## Ta (P63/mmc)
r2SCAN meta-GGA results
mean Bader charge (Ta): 0.00 e

## ZrHf2Sc3 (P21/m, No. 11)
r2SCAN meta-GGA results
mean Bader charge (Sc): 1.04 e
mean Bader charge (Hf): -1.29 e
mean Bader charge (Zr): -0.56 e

## C20H10F10 (P-1, No. 2)
r²SCAN+rVV10 results
mean Bader charge (C): 0.30 e
mean Bader charge (H): 0.07 e
mean Bader charge (F): -0.67 e

## In2Zn2Au4Sr3 (P-3m1, No. 164)
r2SCAN meta-GGA results
mean Bader charge (Sr): 1.42 e
mean Bader charge (Au): -1.25 e
mean Bader charge (Zn): -0.07 e
mean Bader charge (In): 0.44 e

## FrRb5F6 (C2/m)
r2SCAN meta-GGA results
mean Bader charge (Fr): 0.91 e
mean Bader charge (Rb): 0.88 e
mean Bader charge (F): -0.89 e

## Cu2RhNi2 (C2/m, No. 12)
r2SCAN meta-GGA results
mean Bader charge (Ni): 0.07 e
mean Bader charge (Rh): -0.33 e
mean Bader charge (Cu): 0.09 e

## BiSn4SbTe2 (P2/m, No. 10)
r²SCAN+rVV10 results
mean Bader charge (Sn): 0.48 e
mean Bader charge (Bi): -0.32 e
mean Bader charge (Sb): -0.48 e
mean Bader charge (Te): -0.56 e

## double perovskite TaYbBa2O6
r2SCAN meta-GGA results
mean Bader charge (Ba): 1.59 e
mean Bader charge (Yb): 2.14 e
mean Bader charge (Ta): 3.00 e
mean Bader charge (O): -1.38 e